Formula	Symmetry	Case	Theory	Remark	Result	measured
C1 Si1 V2	No. 166	(0001) biaxial strain, ε∥ = +2.25%, ε⊥ = 0	PW91	doubtful: the average over energy may be far from the value at the Fermi level itself, and can even change the other way	density of states N(E) averaged over approximately EF ± 0.2 eV 1.036 states/eV per atom	-
ordered In0.5Ga0.5Sb	No. 156	-	DFT-LDA	doubtful	G_VRH 25.52 GPa; polycrystalline Young's modulus (Hill) 65.36 GPa; stiffness matrix element C11 84.60 GPa; stiffness matrix element C12 34.39 GPa; stiffness matrix element C13 26.15 GPa; stiffness matrix element C33 104.8 GPa	-
HfGeSi2O8	Pm	-	DFT (PBEsol)	-	average Hf-site bond length (6 nearest neighbors) 2.041 Å	-
Ba2 La1 O6 Ta1	No. 12	-	optB88-vdW	-	calculated band-gap energy 3.56 eV	-
bayerite (H3AlO3)	-	(100) in-plane biaxial strain of -1%	PBE+D3(BJ)	-	cell parameter a 4.738 Å; lattice parameter b 8.572 Å; lattice parameter c 5.013 Å; mass per unit volume 2.622 g/cm^3; ⟨dNN⟩ 1.111 Å; minimum first-shell distance around O 0.981 Å	unstrained H3AlO3 (phase not stated): density 2.4 g/cm³ (288 to 298 K)
ordered ZnBr1.5I0.5	No. 187	-	DFT-LDA	-	mass per unit volume 4.829 g/cm^3; ⟨dNN⟩ 2.529 Å; cell parameter a 4.382 Å; lattice parameter c 10.29 Å; average Zn-site bond length (5 nearest neighbors) 2.547 Å	-
Ge1 Li2 Pb1 S4	No. 12	-	DFT (PBE)	-	ΔEf -0.64 eV atom⁻¹	-
Ge2 S2 Se3 Sn1 Te1	-	sheet	DFT (PBEsol)	-	density of states N(E) averaged over approximately EF ± 0.2 eV 0.264 states/eV per atom	-